{"compound": "α-cristobalite SiO2(101) with a surface NH2 density of 4.9 nm⁻²", "system": "band of the Si-N stretch of NH2 bonded to Si (3 modes per cell) at the reacting site before the step N-H* + Hf(NEtMe)4 → N-Hf(NEtMe)3* + HNEtMe, 1.6 nm² cell", "method": "r²SCAN+rVV10", "remark": "not checked against measurements; one of several forms of this termination", "infrared intensity (per cell, field normal to the surface) [km/mol]": 150}
{"compound": "H-terminated Si(100)-(2×1) (one H per dimer atom)", "system": "band of the C-C stretch of CH bonded to two C (mixed with the bend of CH bonded to two C; the 3rd highest in wavenumber of 4 such; one mode per cell) at the reacting site after the step Si-H* + SiPh(OMe)3 → Si-SiPh(OMe)2* + MeOH, 1.2 nm² cell", "method": "PBEsol", "remark": "not checked against measurements; the product may have lower forms", "infrared intensity (per cell, field normal to the surface) [km/mol]": 0.8}